{"formula": "Si(100)-(2×1), with one H on each dimer atom", "case": "reaction Si-H* + Zr(NMe2)4 → Si-Zr(NMe2)3* + HNMe2 (ligand exchange on a hydrogen-ended surface), 1.18 nm² cell", "xc": "r2SCAN+rVV10", "length of the new Zr-Si bond in the product [Å]": 2.82}